Computed values

GGA-PBE run on Zn₂SSe (R3m), neutral sulfur vacancy defect (Vac_S), supercell of 28 atoms finished: theoretical widest gap near the Fermi level = 1.736 eV, theoretical gap between filled and empty levels = 1.736 eV
LDA run on Ti₄FeCo₅Ga₂ (Amm2) finished: net magnetic moment = 0.1 μB/atom
LDA run on SnGe2O6 (C2) finished: elastic Debye temperature = 257.9 K
GGA-PBEsol run on FeCoPdNi (Pmmm) finished: lattice constant a = 3.561 Å, lattice constant b = 3.582 Å, lattice constant c = 3.693 Å